## diamond cubic Si in Fd-3m
DFT-r2SCAN results
highest phonon frequency ν_max: 15.5 THz
angle-averaged slow transverse acoustic (STA) wave speed: 5.03 km s⁻¹
orientation-averaged fast shear wave velocity: 5.58 km s⁻¹
direction-averaged v_LA: 9.05 km s⁻¹

## rutile GeO2 in P42/mnm
PBEsol (partly with r2SCAN force constants) results
highest phonon frequency ν_max: 24.9 THz
angle-averaged slow transverse acoustic (STA) wave speed: 4.20 km s⁻¹
orientation-averaged fast shear wave velocity: 5.38 km s⁻¹
direction-averaged v_LA: 8.66 km s⁻¹

## indium gallium zinc oxide (ZnInGaO4) in R3m, ordered model
PBEsol (partly with r2SCAN force constants) results
highest phonon frequency ν_max: 19.5 THz
angle-averaged slow transverse acoustic (STA) wave speed: 2.95 km s⁻¹
orientation-averaged fast shear wave velocity: 3.28 km s⁻¹
direction-averaged v_LA: 6.28 km s⁻¹

## germanium (Ge)
DFT-r2SCAN results
highest phonon frequency ν_max: 8.96 THz
angle-averaged slow transverse acoustic (STA) wave speed: 2.90 km s⁻¹
orientation-averaged fast shear wave velocity: 3.26 km s⁻¹
direction-averaged v_LA: 5.27 km s⁻¹